MgCdZn2S4 (Amm2); DFT-PBE (remark: doubtful: it includes the strain energy of another functional's geometry); heat of formation: -0.8 eV per atom
PbGe7 (Pmm2); DFT (LDA); heat of formation: 0.1 eV per atom
Sn2Sb2O5 (P-3m1); DFT (LDA); heat of formation: -0.9 eV per atom
ScPdZn (Cmcm); PET-OMat-S (machine-learned potential); heat of formation: -0.7 eV per atom
AlB5N6 (P-62m); PBE+D3(BJ); heat of formation: -1.0 eV per atom
Au2Cu (P63/mmc); PBE+D4; heat of formation: 0.0 eV per atom
TiTaCo6 (P4/mmm); DFT-PBE; heat of formation: -0.2 eV per atom
YTi2S4I (P4/mmm); DFT-PBEsol; heat of formation: -1.4 eV per atom
C15 SrRh2; RPBE; heat of formation: -0.3 eV per atom
Cs2Mg2SbBi (P4mm); PET-OMat-S (machine-learned potential); heat of formation: -0.5 eV per atom
InCuTa2O6 (R32); DFT-PBEsol; heat of formation: -2.1 eV per atom
MgSn3O4 (Cm); rev-vdW-DF2; heat of formation: -1.6 eV per atom
PbCaHf2O6 (P4/mmm); DFT-PBE; heat of formation: -2.9 eV per atom
ordered Sn0.5Si0.5O2 (P63mc); DFT-PBE (remark: doubtful: it includes the strain energy of another functional's geometry); heat of formation: -1.9 eV per atom
PbGe3 (P-4m2); SevenNet-l3i5 (machine-learned potential); heat of formation: 0.1 eV per atom
Ga4TeSeS2 (Pm); PBEsol+SOC (remark: doubtful: it includes the strain energy of another functional's geometry); heat of formation: -0.4 eV per atom
Ti3NbC4 (P-43m); PET-OMat-S (machine-learned potential); heat of formation: -0.2 eV per atom
ordered HgCl0.5I0.5 (I4mm); PBEsol+D3 (remark: doubtful: it includes the strain energy of another functional's geometry); heat of formation: -0.5 eV per atom
MoTaNbC3 (I4mm); DFT-PBE (remark: doubtful: it includes the strain energy of another functional's geometry); heat of formation: -0.4 eV per atom
BaSrZr2O6 (I-42m); DFT-PBE (remark: doubtful: it includes the strain energy of another functional's geometry); heat of formation: -3.3 eV per atom
PtPd2NiSi2 (P-4m2); PET-OMat-S (machine-learned potential); heat of formation: -0.6 eV per atom
CdNi2O4 (I41/a); DFT-PBEsol; heat of formation: -0.9 eV per atom
NbTiSi4 (Amm2); DFT-PBE; heat of formation: -0.5 eV per atom
Lu2TaNbO8 (C2); DFT-PBE; heat of formation: -3.2 eV per atom
Rb2K2PCl (R-3m); PET-OMat-S (machine-learned potential); heat of formation: -0.8 eV per atom
ordered HfS1.5Te0.5 (Ima2); MACE-MPA-0 (machine-learned potential); heat of formation: -1.4 eV per atom
ordered VGe0.25Sn0.75 (Cm); DFT (r2SCAN); heat of formation: 0.3 eV per atom
CuAuTe (Cmcm); DFT-PBEsol; heat of formation: 0.1 eV per atom
CsLi2Sb (Fm-3m); DFT-PBEsol; heat of formation: -0.5 eV per atom
SrNi4Sn2 (I4/mcm); DFT-PBE; heat of formation: -0.3 eV per atom
NbWS2Se2 (P3m1); DFT (LDA) (remark: doubtful: it includes the strain energy of another functional's geometry); heat of formation: -0.9 eV per atom
Pd3Pt2NiSi3 (Pm); DFT (LDA) (remark: doubtful: it includes the strain energy of another functional's geometry); heat of formation: -0.7 eV per atom